a-InGaZnO4 model prepared by cooling at 3 K/ps, Zn atom (bonded to 5 O; 2.53 Å from the defect) at interstitial H (charge -1; as H on metal; nearest metals Ga at 1.6 Å, Zn at 1.8 Å, Zn at 2.5 Å, Ga at 2.6 Å and Zn at 2.7 Å) by LAK on r2SCAN geometries (remark: such values missed their lab check; a learned potential made the glass; usually not the lowest form at this charge) => quadrupole coupling C_Q of ⁶⁷Zn 17.6 MHz